Calculated properties

formula & space group & system & method & remark & result \\
\hline
SiH$_2$Cl$_2$ adsorbed on α-Al$_2$O$_3$(1$\bar{1}$02) fluorinated to 8.2 terminal (μ1) F and 8.2 bridging F per nm² & - & associative (non-dissociative) adsorption at 0.82 nm⁻² & ωB97M-V//r²SCAN+rVV10 & not checked against measurements; the surface is metastable, as it has a lower form & adsorption energy (negative if bound) -0.34 eV \\
β-Si$_3$N$_4$(0001) with surface densities of 6.0 NH$_2$/nm² and 6.0 NH/nm² & - & etch step (*N)2(*NH)Si(NH2) + HF(g) + HF(g) → (*N)(*NH)SiF(NH2) + *NH + HF(g) (HF breaking the Si-N back bond (to *N), with a second HF as the proton's relay), 1.50 nm² surface cell & HSE06-D3(BJ)//r²SCAN+rVV10 & not checked against measurements; a better way to the gas may need less & desorption energy of the gaseous product 0.27 eV \\
gaseous AsH(hmds) & - & name: (bis(trimethylsilyl)amido)hydridoarsenic & ωB97M-V//ωB97X-D3(BJ) & not checked against measurements & adiabatic electron affinity 1.33 eV \\
one Zn atom filling a single Ni vacancy 1.4 Å beneath the Al-terminated (100) facet of NiAl & - & - & rev-vdW-DF2 & this method missed its lab check on pure metals & segregation energy (from the like site 4.3 Å deep, negative if this site is favored) -0.07 eV \\
bare Ge(100), with buckled dimers (p(2×2)) & - & band of the Ge-Cl stretch of Cl bonded to Ge (one mode per cell) at the reacting site before the step MoO2Cl* → MoO2* + Cl* (earlier: MoO2Cl2 dissociates at its bond to Cl), 1.3 nm² cell & r²SCAN+rVV10 & - & harmonic wavenumber 377 cm-1 \\
cation-deficient wurtzite Zn$_{0.67}$Mg$_{0.33}$O with 2.08% of cation sites vacant to compensate In on 4.17% of cation sites & - & fully relaxed, single Zn$_{29}$Mg$_{16}$In$_2$O$_{48}$ SQS, single domain & DFT-HSE06 & not checked against measurements; functionals disagree widely & piezoelectric constant e33 2.34 C/m² \\
amorphous In-Zn-O with In:Zn = 2:1 & - & O atom (bonded to 4 In; 3.00 Å from the defect) at an O vacancy with one H 2.8 Å away (charge -1; as H on metal; the missing O was bonded to 3 In; the metals nearest to the vacant site are In at 1.4 Å, Zn at 2.0 Å, Zn at 2.4 Å, In at 2.5 Å and Zn at 3.2 Å) & LAK on r²SCAN geometries & such values missed their lab check; a learned potential made the glass; the structure isn't a minimum in HSE06; it may ionize in a larger cell; metals trap two of the electrons, and in HSE06 such forms are almost never as stable as charge +1 & quadrupole coupling C_Q of ¹⁷O -1.94 MHz \\
aqueous conversion of [As(H2SiO4)(OH)2]⁻ (trigonal pyramidal, singlet, ligand bound by 1 O, protonated at O ×2) to [AsO(H3SiO4)(OH)]⁻ (trigonal pyramidal, singlet, ligand bound by 1 O, protonated at O ×3) & - & balanced by liquid water; ligand, in any protonation state: silicate & ωB97M-V/SMD//B3LYP-D4 with no outer waters & not checked against measurements & standard Gibbs energy change at 25 °C -2.3 kJ/mol \\
otherwise unpassivated Si(001)-(2×1) & - & reaction CH2* → CH* + H* (decomposition of an adsorbed fragment; the group's H moves to a surface Si atom that is two bonds from its site) bridging the two atoms of one dimer (Si and Si), 2.36 nm² surface cell & r²SCAN+rVV10 & this method missed its lab check on barriers & reverse barrier 1.46 eV \\
substitutional H at a lattice site 0.7 Å below the stepped Ir(211) surface & - & H at the side of the vacancy, vacancy formation included & rev-vdW-DF2 & this method missed its lab check on pure metals; metastable, as the impurity lies lower away from the site & substitution energy (H taken from gaseous ½ H2, Ir returned to solid Ir) 0.90 eV; segregation energy (from the like site 4.6 Å deep, negative if this site is favored) -1.14 eV \\
H out-diffusion at the Cu(100) surface & - & weakest-bound adatom at 10.2 H/nm² coverage (6 per cell), other adatoms staying on the surface, most stable site within 2.15 Å below the surface → most stable surface site, tunneling neglected & r²SCAN+rVV10 + harmonic transition-state theory on rescaled rev-vdW-DF2 geometries and vibrations & not checked against measurements; a host atom moved far off its site; metastable, as a structure with another adatom moved lies lower; rough, as the saddle is mainly a motion of other atoms; the saddle leads to a state with another adatom moved; almost no barrier, so only a formal rate & log10 of the rate constant in s⁻¹ (200 °C) 13.0; log10 of the rate constant in s⁻¹ (300 °C) 13.1; log10 of the rate constant in s⁻¹ (400 °C) 13.1 \\
amorphous In-Ga-Zn oxide (In:Ga:Zn = 3:2:1) & - & Ga atom (bonded to 4 O; 3.95 Å from the defect) at an O vacancy (charge +2; the missing O was bonded to 1 In, 1 Ga and 2 Zn; nearest metals In at 2.2 Å, Zn at 2.3 Å, Ga at 2.5 Å, Zn at 2.6 Å and In at 3.6 Å) & DFT-r2SCAN & not checked against measurements; a learned potential made the glass; includes a lasting rearrangement of the glass; without the cell's charged background, about 0.2 eV higher per unit of positive charge; with the core hole its sign may differ & initial-state Ga 1s binding-energy shift (relative to its element's mean in the defect-free film) 0.48 eV; initial-state Ga 1s binding-energy shift (relative to the same atom without the defect) 0.27 eV \\
clean (001) face of TiSi$_2$ in the C54 structure & - & N atom (in C2H6N; bonded to 2 C, and to Ti of the surface) of reacted Ta(NMe2)5 (split into C8H24N4Ta (on Si and Ti) and C2H6N (on Ti)), coverage 0.64 × 10¹⁴ cm⁻² & PBEsol ΔSCF on r²SCAN+rVV10 geometries & not checked against measurements; the thin slab distorts; the surface is metastable, as it has a lower form; other products may be lower & core-level N 1s binding-energy shift (relative to N bonded to 2 C and Ta in gaseous Ta(NMe2)5, a mean over 5 such atoms, after adding the adsorbate-free surface's work function) -1.37 eV \\
WSe$_2$ (2H polytype, P63/mmc) containing 3.2×10²⁰ O atoms per cm³ on 1% of its Se lattice sites & - & neutral dopants periodically arranged in the layered bulk, cell fixed to the undoped r2SCAN+rVV10 one, spin-orbit interaction omitted & TASK on r²SCAN+rVV10 geometries & not checked against measurements & energy of the conduction valley at 0.25 of the way from K to H relative to the band edge (undoped host) 0.186 eV; change on doping in the energy of the conduction valley at 0.25 of the way from K to H relative to the band edge -0.023 eV; depth of the valence valley at K below the valence band edge (undoped host) 0.222 eV; change on doping in the depth of the valence valley at K below the valence band edge 0.034 eV \\
ZrO$_2$($\bar{1}$11) (monoclinic, fluorinated surface, 18.0 F/nm²) & - & ligand transfer F* + AlCl(CH3)2 → CH3* + AlFCl(CH3), which hands CH3 to a top Zr atom (originally bonded to 5 F and 3 O; already with 2 CH3 in place of as many F), 1.33 nm² surface cell & r²SCAN+rVV10 & this method missed its lab check on barriers; a higher saddle may lie on the way; a surface atom is also pulled from its site; the barrier may be largely the molecule's release from another site; the starting surface has a lower form; the surface is metastable, as it has a lower form & activation barrier (from the adsorbed state) 1.56 eV; transition-state energy (relative to the separated reactants) 0.14 eV; reverse barrier (from the adsorbed products) 1.14 eV; overall barrier (largest rise from any state to a later one, desorption included) 2.74 eV \\
gaseous SbEt2 & - & name: diethylantimony & binary-encounter-Bethe (BEB) theory on G0W0 levels//ωB97X-D3(BJ) & not checked against measurements & electron-impact ionization rate coefficient (Maxwellian electrons, kT = 2 eV) 1e-15 m³/s; electron-impact ionization rate coefficient (Maxwellian electrons, kT = 3 eV) 6e-15 m³/s; electron-impact ionization rate coefficient (Maxwellian electrons, kT = 5 eV) 3.2e-14 m³/s; electron-impact ionization rate coefficient (Maxwellian electrons, kT = 10 eV) 1.4e-13 m³/s \\
fluorinated anatase TiO$_2$ (101) surface, F coverage 5.2 nm⁻² terminal and 5.2 nm⁻² bridging & - & etch step *TiF2 + HF(g) → *TiF2-F + H (on 1 O) (HF splitting its H-F bond), 1.16 nm² surface cell & r²SCAN+rVV10 & - & length of the new Ti-F bond in the product 1.77 Å \\
gas-phase protolysis Cu(iPr-amd) + (CH3)3CNH2 → Cu((CH3)3CNH) + HiPr-amd & - & HiPr-amd: N,N'-diisopropylacetamidine, iPr-amd: N,N'-diisopropylacetamidinate & transition-state theory with Eckart tunneling on PBE0-D3(BJ)//ωB97X-D3(BJ) & the same calculation in ωB97M-V missed its lab check on rates; in ωB97M-V at 300 °C it's limited by the products' separation, so only an upper bound; overstated, as the saddle lies below the reactants; the pair may be trapped as a complex & log10 of the rate constant in cm³ molecule⁻¹ s⁻¹ (100 °C, high-pressure limit) -17.7; log10 of the rate constant in cm³ molecule⁻¹ s⁻¹ (200 °C, high-pressure limit) -15.8; log10 of the rate constant in cm³ molecule⁻¹ s⁻¹ (300 °C, high-pressure limit) -14.5; log10 of the rate constant in cm³ molecule⁻¹ s⁻¹ (400 °C, high-pressure limit) -13.6 \\
InGaZnO$_4$ (amorphous, quench rate = 3 K/ps) & - & Zn atom (bonded to 4 O; to 5 O without the defect; 2.33 Å from the defect) at an O vacancy (charge 0; the missing O was bonded to 2 In and 2 Zn; nearest metals In at 1.9 Å, In at 1.9 Å, Zn at 2.2 Å, Zn at 2.3 Å and Ga at 3.4 Å) & HSE06 on r²SCAN geometries & such values missed their lab check; a learned potential made the glass & quadrupole coupling C_Q of ⁶⁷Zn 31.3 MHz \\
diamond(100)-(2×1), with one H on each dimer atom & - & etch step (*C)2(*CH)CH + CF3(g) → (*C)2(*CH)C• + CHF3(g) (CF3• taking H), 1.01 nm² surface cell & HSE06-D3(BJ)//r²SCAN+rVV10 & not checked against measurements & adsorption energy before reaction (negative if bound) -0.13 eV; reaction energy (from the separated reactants to the separated products) -0.05 eV; reaction energy (from the separated reactants to the adsorbed products, before desorption) -0.33 eV; desorption energy of the gaseous product 0.27 eV \\
ordered Ga$_{0.875}$Al$_{0.125}$As & No. 216 & Li$_{i}$ center, alloy with an ordered atomic arrangement & DD-RSH-CAM & - & distance from the Li atom to its nearest neighbour, As (charge +1) 2.48 Å \\
amorphous In-Ga-O with In:Ga = 1:2 & - & O atom (of a hydroxyl; neighbours In at 2.17 Å (which has 5 O), In at 2.19 Å (6 O); H at 0.979 Å; 0.98 Å from the defect) at an O vacancy holding two H (charge +2; as one H on metal and a hydroxyl; the missing O was bonded to 2 Ga; nearest metals Ga at 1.8 Å, Ga at 2.0 Å, Ga at 2.7 Å, In at 3.3 Å and In at 3.5 Å) & HSE06 on r²SCAN geometries & such values missed their lab check; a learned potential made the glass; the sign means little, as η is near 1 & quadrupole coupling C_Q of ¹⁷O -5.16 MHz; field-gradient asymmetry η 0.91 \\
amorphous oxide with a metal composition of In:Ga:Zn = 2:1:2 & - & O atom (neighbours Ga at 1.81 Å (which has 4 O), Zn at 2.00 Å (4 O), In at 2.11 Å (5 O)), undefected host, quenched structure no. 6 & r²SCAN ΔSCF & not checked against measurements; a learned potential made the glass & core-level O 1s binding-energy shift (relative to its element's mean in the defect-free film) -0.19 eV \\
Pt(001)/P4mm-BaTiO$_3$(001)/Pt(001) junction in short circuit & - & t = 17 cation planes, BaO termination, face-centred cubic Pt electrodes at the film's in-plane lattice constant, abrupt monodomain slab & self-consistent HSE06 on r²SCAN+rVV10 geometries & not checked against measurements; a hybrid is unreliable in the metal & out-of-plane electric field in the film (negative if it opposes the polarization) 1.5 MV/cm \\
alpha-Bi$_2$Se$_3$ & - & N$_{i}$ center & r²SCAN+rVV10 & this charge state isn't settled & distance from the N atom to its nearest neighbour, Se (charge +3) 1.71 Å; distance from the N atom to its nearest neighbour, Se (charge +1) 1.79 Å \\
ligand-exchange channel of the gas-phase Si(OCH$_3$)$_4$ + SiH$_3$N(CH$_3$)$_2$ reaction leading to Si(N(CH$_3$)$_2$)(OCH$_3$)$_3$ + SiH$_3$OCH$_3$ & - & - & transition-state theory with Eckart tunneling on r²SCAN-D4//ωB97X-D3(BJ) & not checked against measurements & log10 of the rate constant in cm³ molecule⁻¹ s⁻¹ (100 °C, high-pressure limit) -24.1; log10 of the rate constant in cm³ molecule⁻¹ s⁻¹ (200 °C, high-pressure limit) -22.7; log10 of the rate constant in cm³ molecule⁻¹ s⁻¹ (300 °C, high-pressure limit) -21.6; log10 of the rate constant in cm³ molecule⁻¹ s⁻¹ (400 °C, high-pressure limit) -20.9 \\
gaseous PH2(OiPr) & - & name: isopropoxyphosphine & G0W0@ωB97X-D3(BJ)//ωB97X-D3(BJ) & - & binding energy of occupied level 7 (counted from the highest, with levels of like energy grouped) 14.1 eV; binding energy of occupied level 8 (counted from the highest, with levels of like energy grouped) 15.5 eV; binding energy of occupied level 9 (counted from the highest, with levels of like energy grouped) 15.9 eV; binding energy of occupied level 10 (counted from the highest, with levels of like energy grouped) 16.8 eV; binding energy of occupied level 11 (counted from the highest, with levels of like energy grouped) 19.5 eV \\
amorphous SiO$_2$ surface with 4.1 OH groups per nm² & - & band of the Hf-N stretch of N bonded to two C and Hf (one mode per cell) at the reacting site after the step (O)2Hf(NEtMe)2* + H2O → (O)2Hf(NEtMe)(OH)* + HNEtMe (earlier: Hf(NEtMe)4 binds at O-H and loses NEtMe as HNEtMe, then the grafted group loses NEtMe as HNEtMe to another O-H), cell area 1.5 nm² & rev-vdW-DF2 & such values missed their lab check in r2SCAN+rVV10; one small patch, and a learned potential made the glass; the product may have lower forms; less sure, as it couples to atoms that were held & harmonic wavenumber 565 cm-1 \\
wurtzite GaN & No. 186 & (O$_{N}$–V$_{N}$) defect complex, charge +1, spin 1/2, about Cs symmetry, nucleus: Ga with 3 N at 1.94 to 1.97 Å, 3.12 Å from the atom with the most spin, mean of 2 alike & PBEsol on HSE06 geometries & - & quadrupole coupling eQVzz/h of ⁶⁹Ga 35.6 MHz; net spin on the atom (in its Voronoi cell) 0.133 electrons \\
dissociation of adsorbed cyclo[C(CH$_2$CH$_3$)(SiH)CHCHCHCH] into cyclo[C(CH$_2$CH$_3$)(Si)CHCHCHCH]* and H* on Co/Si-terminated CoSi$_2$(110) & - & - & r²SCAN+rVV10//rev-vdW-DF2 & not checked against measurements & reaction energy (each species adsorbed separately) -0.23 eV \\
binding of the C$_9$H$_6$NO⁻ anion to [Cu(H$_2$O)$_6$]²⁺ yielding [Cu(C$_9$H$_6$NO)(H$_2$O)$_4$]⁺ + 2 H$_2$O in water & - & ligand, in any protonation state: 8-hydroxyquinolinate & PBE0-D3(BJ)/SMD//B3LYP-D4 with no outer waters & the same calculation in ωB97M-V/SMD missed its lab check; the method's mean absolute error on like measurements is 10.0 log units & log10 of the binding constant at 25 °C 23.5 \\
titanium at the coincidence-lattice interface between Ru(0001) and the O-terminated (0001) face of α-quartz SiO$_2$ & - & one impurity atom per 0.82 nm², near-coincidence match of 13:4 surface cells, in-plane rotation 13.9°, misfit accommodated by straining SiO$_2$ -0.9% and -0.9% & RPBE & the same calculation in r2SCAN missed its lab check; an idealized interface, with no sites tried inside the SiO2; the fracture surfaces are metastable; the bare oxygen-rich face may have a lower form & Rice-Wang change in the work of separation per solute atom (negative if embrittling) (solute on the Ru fracture surface) 2.40 eV \\